Calculations on a neutral aluminum vacancy defect in trigonal ordered Ga₀.₅Al₀.₅P (P3m1, no. 156) (36-atom cell, from the pure elements) with PET-OMat-S (machine-learned potential) yield a formation energy of 4.96 eV. Calculations on cubic HfPdAgAl (F4̄3m, no. 216) with PET-OMAD-S (machine-learned potential) yield a minimum optical phonon frequency ω_min at the Γ point (imaginary modes negative) of 96.35 cm^-1. Calculations on the (11-20) surface of TiTaW (P3m1) (11.3 Å film) with r2SCAN+D3(BJ) yield a density of states within about 0.2 eV of the Fermi energy of 1.081 states/eV per atom. Calculations on trigonal Mg₆Ir₂Rh (P3̄m1, no. 164) with PBEsol yield a formation enthalpy of -0.28 eV per atom. Calculations on hexagonal CsScS₂ (P6₃/mmc, no. 194) with HSE06 yield an a-axis lattice constant of 3.879 Å and a cell parameter along the c axis of 15.84 Å. With HSE06, we obtain for a calcium-for-titanium substitution in ramsdellite TiO₂ (6.25% Ca) a theoretical maximum bandgap in the neighbourhood of the Fermi energy of 3.343 eV, a theoretical highest occupied to lowest unoccupied eigenvalue gap of 0.161 eV and a largest local magnetic moment (spin contribution) of 0.353 Bohr magnetons. Experiment gives undoped TiO2 (phase not stated) a band gap of 3.2 eV (bulk). With HSE06, we obtain for the hexagonal RuIr₃ (0001) surface (P6₃/mmc, no. 194) (10.9 Å film) a work function φ of 5.52 eV. With LDA, we obtain for the (110) surface of Mn2As2O7 (C2/m) (5.2 Å film) (remark: not the ground state) a VBM depth below vacuum of 5.87 eV. Calculations on hexagonal Ta₂IrAl₃ (P6₃/mmc, no. 194) with PBEsol yield a density of states within about 0.4 eV of the Fermi energy of 0.517 states/eV per atom. Calculations on orthorhombic FePd₆Au₅ (Cmmm, no. 65) with PBEsol yield a theoretical band gap of 0.00 eV. Calculations on a neutral vanadium-on-tantalum antisite defect in rhombohedral TaNb₄VN₆ (R3, no. 146) (48-atom cell) with BEEF-vdW yield a density of states within about 0.4 eV of the Fermi energy of 0.257 states/eV per atom. Calculations on a gold-for-platinum substitution (11-fold site) in trigonal Pt₂Si (P31m, no. 157) (1 in 18) with PBEsol yield an a-axis lattice constant of 6.468 Å, a cell parameter along the c axis of 3.580 Å, an average distance from the impurity site to the 11 nearest atoms of 2.813 Å and a volume change per atom of 0.584 %. With PBEsol, we obtain for orthorhombic Ti₂WCo (Cmmm, no. 65) an average volume per atom of 14.1 Å^3/atom. With PBEsol, we obtain for tetragonal HfPt₆Cu (P4/mmm, no. 123) a density of states within about 0.4 eV of the Fermi energy of 0.769 states/eV per atom. With HSE12s, we obtain for the tetragonal RbAlO₂ (110) surface (I4̄2d, no. 122) (4.0 Å film) a theoretical direct gap Eg,dir of 4.099 eV. With EAM (force field), we obtain for rhombohedral Co₂PdNi₄ (R3̄m, no. 166) an average volume per atom of 11.7 Å^3/atom. With HSE06, we obtain for orthorhombic V₇Ru₅ (Cmmm, no. 65) a density of states within about 0.4 eV of the Fermi energy of 0.768 states/eV per atom. Calculations on the trigonal CaSn₂Te₃ (101̄0) surface (P3̄m1, no. 164) (7.7 Å film) with WC yield an electron affinity (EA) of 4.31 eV. With LDA, we obtain for a neutral phosphorus vacancy defect (site 2 of 2) in trigonal Al₃PAsSb (P3m1, no. 156) (48-atom cell) a theoretical highest occupied to lowest unoccupied eigenvalue gap of 0.000 eV. Calculations on Li substituting for Al in PdAl2 (Fm-3m) (1 in 32) with optB86b-vdW (remark: doubtful: it includes the strain energy of another functional's geometry) yield a substitutional energy of 0.79 eV. With HSE12s, we obtain for the monoclinic BaInTaO₅ (010) surface (C2/c, no. 15) (9.7 Å film) a theoretical band gap of 2.58 eV. With PBEsol+D3(BJ), we obtain for the monoclinic SrCuBiS₃ (010) surface (P2₁/m, no. 11) (3.9 Å film) an electron affinity (EA) of 2.89 eV. With r2SCAN, we obtain for the δ-NbNi₃ (001) surface (13.5 Å film) a surface energy of 2.62 J/m². Calculations on the (001) surface of Eu5Pd2 (C2/c) (7.6 Å film) with PBEsol yield a work function φ of 2.90 eV. Calculations on a selenium-for-sulfur substitution (site 3 of 7) in monoclinic ordered Hf₀.₅Zr₀.₅S₁.₇₅Te₀.₂₅ (Pm, no. 6) (1 in 14) with r2SCAN+D3(BJ) yield an a-axis lattice constant of 6.400 Å, a lattice constant b of 3.688 Å, a cell parameter along the c axis of 12.21 Å, an average distance from the impurity site to the 3 nearest atoms of 2.671 Å and a volume change per atom of 0.826 %. With PBEsol, we obtain for rhombohedral Cs₅AuAs₂ (R3̄m, no. 166) a mh* (harmonic average over directions) of 0.631 mₑ, a shear modulus (VRH average) of 6.72 GPa, a VRH Young's modulus of 17.81 GPa, a c11 of 30.05 GPa and a c12 of 14.93 GPa. With LAK, we obtain for a selenium-for-chlorine substitution in trigonal CsYSnCl₆ (P312, no. 149) (16.7% Se) a total spin moment per cell of 1 Bohr magnetons and a largest local magnetic moment (spin contribution) of 0.348 Bohr magnetons. Calculations on Sr2HfZrSb4 (P2/m) with r2SCAN (remark: doubtful) yield a density of states within about 0.4 eV of the Fermi energy of 0.192 states/eV per atom. Calculations on a cadmium-for-vanadium substitution in coulsonite (FeV₂O₄) (1 in 8) with HSE06 (remark: doubtful: it includes the strain energy of another functional's geometry) yield a substitutional energy of 4.51 eV. Calculations on cubic TiCu₂Ga (Fm3̄m, no. 225) with HSE06 yield a density of states within about 0.2 eV of the Fermi energy of 0.316 states/eV per atom and a ⟨vF⟩ of 6.674 10⁵ m/s. With optB88-vdW, we obtain for the hexagonal Y₆GaAs₂ (101̄0) surface (P6̄2m, no. 189) (20.3 Å film) a work function φ of 2.20 eV. Calculations on a neutral tungsten vacancy defect (next to 4 S and 2 Te) in a sheet of NbW₂S₅Te (27-atom cell) with HISS+SOC (remark: doubtful) yield a work function φ of 5.46 eV.